DFT results

orthorhombic LaLuCo2Si2 (lanthanum lutetium cobalt silicide) [Imma], +1.2% uniaxial strain along [100]
functional: r2SCAN
remark: without LO-TO splitting
highest Γ-point phonon frequency: 393 cm-1

trigonal WTi2S5Te [P3m1], on the lattice of WMo2S5Te
functional: TASK
calculated energy band gap: 0.00 eV

wurtzite MgSe [P63mc], +1.5% biaxial strain in the (11-20) plane, other dimensions held
functional: r2SCAN
elastic strain energy: 3.980 meV atom⁻¹
half-trace of the in-plane stress tensor (compression negative): 1.574 GPa

hexagonal Cu2AsTe [P-6m2]
functional: HISS
calculated energy band gap: 0.00 eV

tetragonal HfNbRuZn intermetallic [I4/mmm]
functional: OFR2
average volume per atom: 16.3 Å^3/atom

ilmenite-type LiNbO3, +1% biaxial strain in the (11-20) plane
functional: PBEsol
elastic strain energy: 1.016 meV atom⁻¹
half-trace of the in-plane stress tensor (compression negative): 1.442 GPa

tetragonal Ni2PdSn intermetallic [P4/mmm]
functional: SCAN
remark: doubtful: the average over energy may be far from the value at the Fermi level itself, and can even change the other way
DOS within ~0.4 eV of EF: 0.709 states/eV per atom

orthorhombic BaAu2InS4 (barium gold indium sulfide) [I222]
functional: PET-OMat-S (machine-learned potential)
bulk elastic modulus: 32 GPa

RbNaNb2O6 [Pm], on the lattice of KNaNb2O6
functional: SG4
calculated energy band gap: 1.99 eV

hexagonal ZrAuZn4 intermetallic [P6/mmm], -0.8% biaxial strain in the (11-20) plane
functional: PBEsol
average volume per atom: 15.5 Å^3/atom

cubic GeSi7 [P-43m], +2.4% uniaxial strain along [111]
functional: PBEsol
elastic strain energy: 6.151 meV atom⁻¹
uniaxial stress σ (positive in tension): 4.038 GPa

tetragonal GaAl2PAs2 [I-4m2]
functional: PBEsol
elastic stiffness c13: 56.77 GPa
elastic stiffness c33: 113.8 GPa
elastic stiffness c44: 55.02 GPa
Voigt-Reuss-Hill Poisson ratio ν_VRH: 0.264
empirically estimated Vickers hardness: 6.468 GPa
speed of sound (longitudinal, polycrystalline): 5.899 km/s

rhombohedral CoRh3O8 (cobalt rhodium oxide) [R-3m]
functional: r2SCAN
remark: doubtful: it includes the strain energy of another functional's geometry
formation energy from the elements: -0.78 eV/atom

Mg2BiS [R-3m]
functional: SevenNet-l3i5 (machine-learned potential)
elastic stiffness c44: 13.49 GPa
Voigt-Reuss-Hill Poisson ratio ν_VRH: 0.350
speed of sound (longitudinal, polycrystalline): 3.808 km/s
shear sound speed (polycrystalline): 1.829 km/s
elastic-constant Debye temperature TD: 216.1 K

LaAg5 [F-43m]
functional: r2SCAN
average volume per atom: 20.5 Å^3/atom

tetragonal YTiN (yttrium titanium nitride) [P4/nmm]
functional: MACE-MPA-0 (machine-learned potential)
average volume per atom: 15.8 Å^3/atom